Computed values

Calculations on ScRhPtSn [I-4m2] (+1.5% biaxial strain parallel to (110)) with DFT (LDA) yield a density of states within about 0.2 eV of the Fermi level of 0.493 states/eV per atom and a mean Fermi velocity of 2.641 10⁵ m/s.

Calculations on Ti2CoPd2Si4 [P-3m1] with DFT (PBEsol) yield a density of states within about 0.2 eV of the Fermi level of 0.597 states/eV per atom.

Calculations on PdAuAgIn [F-43m] with DFT (r2SCAN) yield a density of states within about 0.2 eV of the Fermi level of 0.311 states/eV per atom and a mean Fermi velocity of 12.06 10⁵ m/s.

Calculations on Pt5Sn2 [P4/mmm] (+2% [110] uniaxial strain, lateral dimensions fixed) with rev-vdW-DF2 yield a density of states within about 0.2 eV of the Fermi level of 0.216 states/eV per atom.

With optB88-vdW, we obtain for IrPtNiSi3 [Pmm2] (same cell size and shape as CoPtNiSi3) a density of states within about 0.2 eV of the Fermi level of 0.458 states/eV per atom.

Calculations on Hf5TaAg2 [P-4m2] (under uniaxial strain of -2.4% in the [001] direction) with DFT (r2SCAN) yield a density of states within about 0.2 eV of the Fermi level of 0.896 states/eV per atom, an energy relative to the unstrained cell of 8.732 meV/atom and a uniaxial stress, positive in tension of -5.964 GPa.

With hybrid DFT (HSE06), we obtain for GdCoGe3 [I4mm] (same cell size and shape as LaCoGe3) a density of states within about 0.2 eV of the Fermi level of 0.256 states/eV per atom, a spin polarisation near the Fermi level of -7.62 % and a largest spin moment on one atom of 7.123 μB.

Calculations on Cr2Hf2C3 [R3m] ((10-10) plane strained biaxially by +2%, remaining dimensions unchanged) with AM05 (remark: doubtful: the average over energy may be far from the value at the Fermi level itself, and can even change the other way) yield a density of states within about 0.2 eV of the Fermi level of 0.320 states/eV per atom.

With r2SCAN+rVV10, we obtain for ZrSnS2Se2 [C2/m] a density of states within about 0.2 eV of the Fermi level of 0.129 states/eV per atom, a shear modulus (Hill average) of 17.94 GPa, a Young's modulus (Hill average) of 45.22 GPa and a Poisson's ratio (Hill average) of 0.260.

With DFT (LDA), we obtain for Fe3GaCd2 [P4/mmm] (on the lattice of Fe3GaAl2) (remark: doubtful) a density of states within about 0.2 eV of the Fermi level of 0.872 states/eV per atom, a spin polarisation near the Fermi level of -62.81 %, a magnetocrystalline anisotropy (positive for an easy axis) of 0.034 meV/atom and a magnetocrystalline anisotropy per volume (positive for an easy axis) of 0.489 MJ/m³.

Calculations on Mg4PbP2Sb2 [P4/mmm] with DFT (r2SCAN) (remark: doubtful: the average over energy may be far from the value at the Fermi level itself, and can even change the other way) yield a density of states within about 0.2 eV of the Fermi level of 0.582 states/eV per atom.

Calculations on MoPd7 [I4/mmm] (-2.25% biaxial strain parallel to (100)) with DFT (PBEsol) yield a density of states within about 0.2 eV of the Fermi level of 0.909 states/eV per atom, an energy relative to the unstrained cell of 13.37 meV/atom and a mean in-plane stress, positive in tension of -6.765 GPa.

With optB88-vdW, we obtain for TiNbGe2Si2 [C2] (under uniaxial strain of -1.6% in the [010] direction) a density of states within about 0.2 eV of the Fermi level of 0.332 states/eV per atom, an energy relative to the unstrained cell of 2.719 meV/atom and a uniaxial stress, positive in tension of -3.647 GPa.

Calculations on Mg3Lu4Al [P4/mmm] ((001) plane strained biaxially by +2.4%, remaining dimensions unchanged) with hybrid DFT (HSE06) yield a density of states within about 0.2 eV of the Fermi level of 0.580 states/eV per atom, an energy relative to the unstrained cell of 9.436 meV/atom and a mean in-plane stress, positive in tension of 2.404 GPa.

Calculations on Ti5Al2C3 [R-3m] (under uniaxial strain of +1% in the [11-20] direction) with DFT (r2SCAN) yield a density of states within about 0.2 eV of the Fermi level of 0.317 states/eV per atom, an energy relative to the unstrained cell of 1.315 meV/atom and a uniaxial stress, positive in tension of 3.195 GPa.

With rev-vdW-DF2, we obtain for CrAs2Se6 [R3] ((0001) plane strained biaxially by +2.4%, remaining dimensions unchanged) a density of states within about 0.2 eV of the Fermi level of 0.454 states/eV per atom, a spin polarisation near the Fermi level of 89.47 %, a largest spin moment on one atom of 2.392 μB, an energy relative to the unstrained cell of 4.393 meV/atom and a mean in-plane stress, positive in tension of 1.184 GPa.

With hybrid DFT (HSE06), we obtain for CoNiP [P4/nmm] a density of states within about 0.2 eV of the Fermi level of 0.070 states/eV per atom.

Calculations on MnAg3 [Pm-3m] with DFT (r2SCAN) (remark: not the ground state) yield a density of states within about 0.2 eV of the Fermi level of 0.384 states/eV per atom, a mean Fermi velocity of 9.129 10⁵ m/s, a spin polarisation near the Fermi level of -30.83 %, a shear modulus (Hill average) of 32.91 GPa, a Young's modulus (Hill average) of 89.00 GPa and an elastic constant C11 of 120.5 GPa.

Calculations on SnWS3Se [R3m] with DFT (LDA) yield a density of states within about 0.2 eV of the Fermi level of 0.086 states/eV per atom.

With optB88-vdW, we obtain for Ta3NbW2Co2 [Pmm2] a density of states within about 0.2 eV of the Fermi level of 0.913 states/eV per atom.

With DFT (r2SCAN), we obtain for D019 WIr3 (-0.8% biaxial strain parallel to (11-20)) a density of states within about 0.2 eV of the Fermi level of 0.510 states/eV per atom, an energy relative to the unstrained cell of 4.545 meV/atom and a mean in-plane stress, positive in tension of -6.372 GPa.

Calculations on Ru3AgCu4 [Cm] (same cell size and shape as Co3AgCu4) with DFT (r2SCAN) yield a density of states within about 0.2 eV of the Fermi level of 0.853 states/eV per atom.

Calculations on MoAs2 [C2/m] (+1% biaxial strain in the (010) plane) with DFT (PBEsol) yield a density of states within about 0.2 eV of the Fermi level of 0.363 states/eV per atom, an energy relative to the unstrained cell of 3.545 meV/atom and a mean in-plane stress, positive in tension of 3.400 GPa.

With TPSS, we obtain for L12 TiNi3 (remark: doubtful: the average over energy may be far from the value at the Fermi level itself, and can even change the other way) a density of states within about 0.2 eV of the Fermi level of 0.501 states/eV per atom.

Calculations on Nb6CuAsP [P-6] ((0001) plane strained biaxially by +2.4%, remaining dimensions unchanged) with optB88-vdW yield a density of states within about 0.2 eV of the Fermi level of 0.933 states/eV per atom.

With r2SCAN+rVV10, we obtain for a two-dimensional crystal of InC12 a density of states within about 0.2 eV of the Fermi level of 0.132 states/eV per atom.

Calculations on Al5As2Sb3 [R-3m] (+2% uniaxial strain along [0001]) with hybrid DFT (HSE06) yield a density of states within about 0.2 eV of the Fermi level of 0.317 states/eV per atom.

Calculations on Pd6CoAl2 [Fmmm] (+1% biaxial strain parallel to (001)) with DFT (r2SCAN) (remark: doubtful: the cells may be in different spin or electronic states, so their differences needn't come from the stated change) yield a density of states within about 0.2 eV of the Fermi level of 0.521 states/eV per atom, a spin polarisation near the Fermi level of -44.16 % and a largest spin moment on one atom of 2.085 μB.

With DFT (PBEsol), we obtain for manganese trifluoride [Pm-3m] a density of states within about 0.2 eV of the Fermi level of 0.137 states/eV per atom, a spin polarisation near the Fermi level of 100 %, a shear modulus (Hill average) of 49.17 GPa, a Young's modulus (Hill average) of 129.2 GPa, an elastic constant C11 of 270.4 GPa and an elastic constant C12 of 38.38 GPa.

With OFR2, we obtain for TaV7 [I4/mmm] a density of states within about 0.2 eV of the Fermi level of 1.691 states/eV per atom.

With SG4, we obtain for Hf3Ge2 [P4/mbm] (-3.6% biaxial strain parallel to (001)) a density of states within about 0.2 eV of the Fermi level of 0.680 states/eV per atom, an energy relative to the unstrained cell of 41.75 meV/atom and a mean in-plane stress, positive in tension of -10.91 GPa.

With DFT (LDA), we obtain for Fe3Pt2PdNi2 [Pmmm] a density of states within about 0.2 eV of the Fermi level of 0.735 states/eV per atom, a spin polarisation near the Fermi level of -36.99 % and a largest spin moment on one atom of 2.902 μB.